Q: What does HSE06 hybrid DFT give for interstitial O near the interface of amorphous HfO2 on amorphous InGa3Zn2O8 (1.1 Å into the amorphous InGa3Zn2O8 from interface 1, bonded to 1 Hf + 1 O at charge +2, bonded to 1 Ga + 1 Hf + 1 In at charge -2) (remark: one site in one model; a metastable level; the glass itself may hold the carrier; includes a wider rearrangement of the stack; not converged with the cell's size; this method missed its lab check)?
A: The thermodynamic charge-state transition energy (0/-1) measured from the valence band top of amorphous InGa3Zn2O8 is 2.30 eV, the separation between the amorphous InGa3Zn2O8 conduction-band edge and the 0/-1 trap level, E_C − E_t is 0.56 eV, the thermodynamic charge-state transition energy (0/-1) measured from the valence band top of amorphous HfO2 is 1.77 eV and the separation between the amorphous HfO2 conduction-band edge and the 0/-1 trap level, E_C − E_t is 3.78 eV.